DFT results

r2SCAN+rVV10 gives Ni_6 on NH-terminated TiN(111), NH filling every site of the next N layer (remark: an idealized termination; this method missed its lab check; reactions weren't searched for, so a lower one may exist) a ΔE (surface-bond-breaking vs lowest-energy intact configuration) of -3.07 eV.

DFT-PBEsol gives Rh_6 on θ-TaN(0001) terminated by 1 ML NH at the next N sites (remark: an idealized termination; the same calculation in r2SCAN+rVV10 missed its lab check; reactions weren't searched for, so a lower one may exist) a ΔE (surface-bond-breaking vs lowest-energy intact configuration) of -2.20 eV.